Mo5Si3 with an amorphous structure, prepared by the melt-quenching technique by DFT (PBEsol) (remark: a learned potential made the glass) -> typical nearest Si–Si distance 2.55 Å, typical interatomic distance from silicon to the closest molybdenum 2.46 Å, typical nearest Mo–Mo distance 2.64 Å
Rh(acac)2 on Rh(111) precovered with 23.5 × 10¹⁴ B atoms/cm², 1.57 nm² cell, acac: acetylacetonate by rev-vdW-DF2 (remark: the surface itself rearranges; the layer rearranges into a higher form than its reference, and a lower one may exist; the layer has a lower arrangement that the search missed; the search may have missed a lower arrangement of the layer) -> longest carbon-oxygen bond length in the adsorbate 1.51 Å